DFT results

- reaction TaH$_5$(g) + e⁻ → TaH$_4$⁺(g) + H⁻(g) + e⁻: B2GP-PLYP-D3(BJ)//ωB97X-D3(BJ) (remark: not checked against measurements) thermochemical threshold energy at 0 K 9.93 eV
- gas-phase dissociative electron attachment e⁻ + PH2(OMe) → PH(OMe)⁻ + H: ωB97M-V//ωB97X-D3(BJ) (remark: not checked against measurements) thermochemical threshold energy at 0 K 2.48 eV
- gas-phase dissociative ionization e⁻ + LaCp → La⁺ + Cp + 2 e⁻: PBE0-D3(BJ)//ωB97X-D3(BJ) (remark: not checked against measurements; a ground state's spin is unsure; an atom's spin-orbit lowering may be too small) thermochemical threshold energy at 0 K 9.59 eV
- gas-phase dissociative ionization e⁻ + BH3(thf) → BH2(thf)⁺ + H + 2 e⁻, thf: tetrahydrofuran: PBE0-D3(BJ)//ωB97X-D3(BJ) (remark: not checked against measurements) thermochemical threshold energy at 0 K 8.91 eV